Compound, Space group, System, Functional, Remark, Result
ScPd14Zn, P4/mmm, "neutral Pd vacancy (site 5 of 5), 32-atom cell", r²SCAN+SOC, -, density of states within about 0.4 eV of the Fermi level 0.995 states/eV per atom
Cr2WS2Se4, "Cm, no. 8", -, DFT-HSE06, "doubtful: a missing or small moment may come from starting with too little spin, or none", theoretical band gap 0.99 eV
Fe3Co2Ni3, "P4mm, no. 99", -, DFT-HSE06, -, theoretical band gap 0.00 eV
Mo2STe3, -, two-dimensional (2D) nanosheet, SOGGA, doubtful, ionization potential 5.19 eV